DFT results

[r2SCAN+U] (10-10)-oriented Mn2SrBaO6 surface (space group P6_3/mmc): ionisation energy = 4.33 eV
[r2SCAN] (1 0 0)-oriented ZnCd2Se3 surface (space group Imm2): ionisation energy = 5.93 eV
[r2SCAN+rVV10] (2 0 -1)-oriented NbZrO4 surface (space group C2/m): ionisation energy = 4.39 eV
[r2SCAN+rVV10] (0 0 1)-oriented CdCaSe2 surface (space group P4/nmm): ionisation energy = 6.05 eV
[r2SCAN] (1 0 0)-oriented cesium tetratitanate surface (space group C2/m): ionisation energy = 3.79 eV
[r2SCAN] (1 0 1)-oriented In3RbO5 surface (space group Pnma): ionisation energy = 4.72 eV
[r2SCAN+U] (1 0 1)-oriented olivine lithium manganese arsenate surface: ionisation energy = 4.95 eV
[r2SCAN] (1 1 1)-oriented Mg4GeN4 surface (space group P-1): ionisation energy = 4.61 eV
[r2SCAN+rVV10] (1 0 0)-oriented sodium antimony disulfide surface (space group C2/m): ionisation energy = 4.87 eV
[r2SCAN] (0 0 1)-oriented CsPO2N2H4 surface (space group P4_32_12): ionisation energy = 5.71 eV
[r2SCAN] (0 1 0)-oriented AlCuTeSe surface (space group Cc): ionisation energy = 5.34 eV
[r2SCAN] (0 1 0)-oriented indium metaphosphate surface (space group Cc): ionisation energy = 7.66 eV
[r2SCAN+rVV10] (1 0 2)-oriented ZnPrSbO surface (space group P4/nmm) (remark: 4f levels left out): ionisation energy = 3.58 eV
[r2SCAN] (11-20)-oriented Bi3LuO6 surface (space group R-3): ionisation energy = 4.72 eV
[r2SCAN] Mg2CdZnO4 (space group I-42m), (102) surface: ionisation energy = 5.69 eV
[r2SCAN] (0 0 1)-oriented stannite-type CFTSe surface: ionisation energy = 5.04 eV